DFT results

ordered GaP0.5As0.5 in Cm, V_As^{×} (site 1 of 2), vs. pure elements, 32 atoms/cell | PBEsol+D3(BJ) (remark: doubtful: it includes the strain energy of another functional's geometry) | formation enthalpy: 3.46 eV
GeSi5C5Sn in P3m1, neutral H interstitial, 36-atom cell, from the pure elements | PET-OMAD-S (machine-learned potential) (remark: doubtful: the cells may differ in a second way, such as a distortion that only some of them made, so their differences needn't come from the stated change) | formation enthalpy: -0.12 eV
Hf4Ni4PbSi3 in P-43m, V_Hf^{×} (site 1 of 2), vs. pure elements, 24 atoms/cell | PBE (remark: doubtful: it includes the strain energy of another functional's geometry) | formation enthalpy: 4.61 eV
Co3NiSi8 in I4/mmm, V_Co^{×} (site 1 of 2), vs. pure elements, 24 atoms/cell | LDA | formation enthalpy: 2.90 eV
GeSi2N4 in Imma, neutral Ge vacancy, 28-atom cell, from the pure elements | SevenNet-l3i5 (machine-learned potential) | formation enthalpy: 7.00 eV
HfTi2N3 in I4/mmm, neutral N vacancy (next to 1 Hf and 5 Ti), 30-atom cell, from the pure elements | PBEsol | formation enthalpy: 3.20 eV
trigonal Te in P3_121, F_i^{×}, vs. pure elements, 27 atoms/cell | PBE+D3(BJ) (remark: doubtful) | formation enthalpy: -1.56 eV
ordered NbAs0.5P0.5 in Imm2, V_As^{×}, +2% biaxial strain in the (001) plane ({001} in the parent tetragonal cell), 36-atom supercell, referenced to the pure elements | SevenNet-0 (machine-learned potential) | formation enthalpy: 2.50 eV
Si5C3 in Pm, neutral C vacancy (site 2 of 3), 32-atom cell, Si-rich | LAK (remark: doubtful: it includes the strain energy of another functional's geometry) | formation enthalpy: 0.64 eV
Ti2NbMoN4 in P3m1, neutral Ti-on-Mo antisite, 32-atom cell, from the pure elements | PET-MAD-S 1.6 (machine-learned potential) | formation enthalpy: -3.01 eV
CuAl7 in C2/m, neutral Cu-on-Al antisite (site 2 of 4), 24-atom cell, Al-rich | r²SCAN | formation enthalpy: 0.14 eV
GeSi3O8 in Cmmm, neutral O vacancy (site 2 of 3), 24-atom cell, from the pure elements | PBE+D3(BJ) (remark: doubtful: it includes the strain energy of another functional's geometry) | formation enthalpy: 5.24 eV
AlLiS2 in P3m1, V_Al^{×}, vs. pure elements, 36 atoms/cell | PBE | formation enthalpy: 4.80 eV
HfSi8Ti2W in Pm, Hf_Ti^{×} (site 2 of 2), vs. pure elements, 24 atoms/cell | LDA | formation enthalpy: 0.27 eV
ordered W0.5Mo0.5S0.5Te1.5 in P3m1, S_Te^{×} (site 1 of 3), +2.4% biaxial strain in the (0001) plane of the ordered structure, 24-atom supercell, referenced to the pure elements | PBEsol (remark: doubtful: it includes the strain energy of another functional's geometry) | formation enthalpy: -1.33 eV
ordered Ge0.5Si2.5N4 in Pm, V_Si^{×} (site 4 of 5), vs. pure elements, 28 atoms/cell | PET-OMat-S (machine-learned potential) | formation enthalpy: 11.17 eV
Al2GaScSe6 in R3, Xe_i^{×}, vs. pure elements, 40 atoms/cell | r²SCAN | formation enthalpy: 5.53 eV
Sb2Se3, V_Sb^{×} (3-fold site) in a sheet, in the selenium-rich limit, using a cell of 30 atoms | LDA (remark: doubtful: it includes the strain energy of another functional's geometry) | formation enthalpy: 2.04 eV
CMgPbSe in R3m, Se_C^{×}, vs. pure elements, 28 atoms/cell | PBE+D3(BJ) (remark: doubtful: it includes the strain energy of another functional's geometry) | formation enthalpy: -5.17 eV
KNbO3 in Pm, Li_i^{×}, vs. pure elements, 30 atoms/cell | PBE (remark: doubtful: it includes the strain energy of another functional's geometry) | formation enthalpy: -0.34 eV
AlAs6Ga5 in C222, V_As^{×} (next to 1 Al and 3 Ga), vs. pure elements, 24 atoms/cell | PBE | formation enthalpy: 3.14 eV
Ge2Si in Pm, O_i^{×}, in the silicon-rich limit, using a cell of 24 atoms | PBEsol (remark: doubtful: it includes the strain energy of another functional's geometry) | formation enthalpy: -3.07 eV
MoTi in Pm-3m, Ti_Mo^{×}, in the molybdenum-rich limit, using a cell of 32 atoms | PET-OMat-S (machine-learned potential) | formation enthalpy: -0.01 eV
ordered Ge0.375Si0.625 in R3m, V_Ge^{×} (site 1 of 3), in the silicon-rich limit, using a cell of 32 atoms | revPBE (remark: doubtful: it includes the strain energy of another functional's geometry) | formation enthalpy: 3.20 eV
CuTe2 in Pa-3, V_Te^{×}, in the tellurium-rich limit, using a cell of 24 atoms | PET-MAD-S 1.6 (machine-learned potential) | formation enthalpy: 0.83 eV
PbSiGe2 in P3m1, neutral Si-on-Ge antisite (next to 1 Pb and 3 Si), 32-atom cell, from the pure elements | PBE | formation enthalpy: 0.23 eV
Hg2Zn2S3Se in P3m1, neutral Se-on-Hg antisite (next to 3 S and 1 Se), 32-atom cell, from the pure elements | PBEsol (remark: doubtful) | formation enthalpy: 2.17 eV
TaNbN2 in P-6m2, neutral H interstitial, 36-atom cell, from the pure elements | PBE (remark: doubtful: it includes the strain energy of another functional's geometry) | formation enthalpy: 1.20 eV
ordered Hf0.2Ti0.8Se2 in P-3m1, V_Ti^{×} (site 2 of 2), vs. pure elements, 45 atoms/cell | PBEsol (remark: doubtful: it includes the strain energy of another functional's geometry) | formation enthalpy: 5.83 eV
CHfNZr in P3m1, V_Hf^{×}, vs. pure elements, 36 atoms/cell | PBEsol | formation enthalpy: 6.77 eV
Cr2P3W in P-6m2, P_Cr^{×}, vs. pure elements, 24 atoms/cell | PBE | formation enthalpy: 3.37 eV
rhombohedral GeSe, V_Ge^{×}, in the germanium-rich limit, using a cell of 32 atoms | PBE (remark: doubtful: it includes the strain energy of another functional's geometry) | formation enthalpy: 0.41 eV